DFT results

Crystal, Space group, Case, Functional, Remark, Result
RuAl (ruthenium monoaluminide), No. 221, "Al_Ru antisite paired with an Ru interstitial, minimum-energy arrangement from the configurations searched", RPBE + dilute-defect thermodynamics, not checked against measurements; uses lower magnetic states in which it wasn't relaxed, "apparent defect formation energy at 300 °C, stoichiometric composition 5.05 eV; Arrhenius formation energy at 300 °C in Al-rich material (0.2 at.% excess Al) 4.52 eV; Arrhenius formation energy at 300 °C in Ru-rich material (0.2 at.% excess Ru) 5.58 eV"
Zr4Al3, No. 191, "antisite Al on the Zr sublattice, site symmetry -6m2, multiplicity 2", RPBE + dilute-defect thermodynamics, not checked against measurements, "apparent defect formation energy at 300 °C, stoichiometric composition 1.41 eV; Arrhenius formation energy at 300 °C in Al-rich material (0.2 at.% excess Al) -0.01 eV; Arrhenius formation energy at 300 °C in Zr-rich material (0.2 at.% excess Zr) 2.83 eV"